Calculated properties

a cubic HfO₂ (111) slab model (space group P4̄3m, 5 cation layers, no substrate) (in-plane lattice relaxed, with areas as cut, bare, held to its symmetry) was studied in r2SCAN+rVV10 (remark: not checked against measurements; keeps its phase only while its symmetry is held; the k-mesh can miss a band edge), where its depth of the valence band maximum below the higher of the two surface vacuum levels equals 7.54 eV, its E_vac − E_VBM at the surface with the lower E_vac equals 6.95 eV, its electron affinity of the surface with the higher vacuum level equals 2.97 eV, its electron affinity χ at the face with the lower vacuum level equals 2.38 eV and its computed band-gap energy (counting any surface states) equals 4.56 eV.

a free-standing (001) slab of polar orthorhombic (Pca21) ZrO₂ with 6 cation layers (polar c axis, 1×2 supercell, 3 F⁻ adsorbed on the positive surface and as many O replaced by F on the negative surface per 53 Å² cell) was studied in HSE06 on r2SCAN+rVV10 geometries (remark: not checked against measurements; the k-mesh can miss a band edge), where its ionization potential of the positively poled surface equals 8.06 eV, its IP (P⁻ surface) equals 8.33 eV, its Eea (positively polarised face) equals 2.81 eV, its electron affinity χ of the negatively poled surface equals 3.08 eV and its computed band-gap energy (counting any surface states) equals 5.25 eV.

a free-standing (001) film of 6 cation layers cut from polar orthorhombic (Pca21) Hf0.5Zr0.5O2 (polar axis c, Hf and Zr in alternate planes, with 1 HF taken up on each face per 26 Å² cell, faces named by its polarization as cut) was studied in r2SCAN+rVV10 (remark: not checked against measurements; the film left that phase as it relaxed, and what it became depends on the search; sensitive to the arrangement of H; the k-mesh can miss a band edge), where its ionization potential of the positively poled surface equals 8.19 eV, its IP (P⁻ surface) equals 8.19 eV, its Eea (positively polarised face) equals 3.85 eV, its electron affinity χ of the negatively poled surface equals 3.85 eV and its computed band-gap energy (counting any surface states) equals 4.34 eV.

an unsupported ultrathin film of rutile-phase TiO₂ (P42/mnm) consisting of 3 cation planes parallel to (110) (adsorbate-free) was studied in r2SCAN+rVV10 (remark: the same calculation in HSE06 missed its lab check; the k-mesh can miss a band edge), where its IE from the bulk valence band edge (two-face mean) equals 7.66 eV.

Within one-shot HSE06 on r2SCAN+rVV10 orbitals and geometries, free-standing α-Al₂O₃ in the corundum structure (R3̄c, (011̄2) slab, thickness = 14 cation layers) (pristine surface, indexed using lattice parameters 4.8, 4.8 and 13.0 Å) (remark: this method missed its lab check; the k-mesh can miss a band edge) is found to have an IE from the bulk valence band edge (two-face mean) of 8.13 eV.

a (101̄0)-cut slab of B4 (wurtzite, P63mc) ZnO with 6 cationic layers and vacuum on both sides (2×1 slab, coverage of 1 NH₃ per 34 Å² on each face) was studied in r2SCAN+rVV10 (remark: not checked against measurements; sensitive to the arrangement of H; the k-mesh can miss a band edge), where its depth of the valence band maximum below the higher of the two surface vacuum levels equals 3.94 eV, its E_vac − E_VBM at the surface with the lower E_vac equals 3.91 eV, its electron affinity of the surface with the higher vacuum level equals 2.63 eV, its electron affinity χ at the face with the lower vacuum level equals 2.60 eV and its computed band-gap energy (counting any surface states) equals 1.31 eV.